BEEF-vdW gives RhPt3 (R-3m) an electronic density of states near the Fermi level (within about 0.2 eV) of 1.860 states/eV per atom and an avg. Fermi velocity v_F of 3.493 10⁵ m/s. r²SCAN predicts that Cs2Ni3Te4 (Fmmm) has a volume per atom of 32.1 A^3/atom. TPSSh gives VTaO4 (P2/c) (remark: doubtful) a calculated widest DOS gap near the Fermi level E_F of 1.531 eV. r²SCAN predicts that a (010) slab of FeSeO (P2_1/c) (10.3 Å thick film) (remark: doubtful) has a work function of 5.23 eV.